[PBE+D3(BJ)] Re2WMoTe8 (Pm): volume = 24.4 Å3/atom